We ran PBEsol+DMFT on a neutral V-on-W antisite (site 2 of 2) in W2V2S7Se in P3m1 (36-atom cell) and found that its largest screened d-shell local moment in the paramagnetic phase is 0.492 μB and its highest instantaneous on-site magnetic moment of the d electrons is 1.830 μB.

We ran GGA-PBEsol on a (11-20) slab of Na4AgCl5 in R-3m (7.9 Å thick layer) and found that its calculated Eg^dir is 2.876 eV.